DFT results

According to PBEsol, La₂Ni₂In [P4/mbm, tetragonal] has a volume of 21.5 Å³/atom. At the PBEsol+DMFT level, a neutral Co vacancy in ZrNbCo4 [F-43m] (24-atom cell) shows a largest lasting moment of a d shell in the paramagnet of 0.341 μB and a largest instantaneous moment of a d shell of 1.784 μB. At the r2SCAN+rVV10 level, a ScHfCoZn(110) slab [P4mm, tetragonal] (4.5-Å-thick slab) shows a work function of 3.95 eV. According to PBEsol, a zinc-for-manganese substitution (ZnMn) in SrMn₂F₆ [C2/m, monoclinic] (on 1 of 8 sublattice sites) (remark: not the ground state) has a net spin moment of the cell of 35 μB and a largest spin moment on one atom of 4.279 μB.